compound & symmetry & system & theory & theoretical band gap [eV] \\
\hline
La$_5$SiTe$_4$(100) surface & I4/m & film 10.0 angstroms in thickness & hybrid DFT (HSE06) & 0.00 \\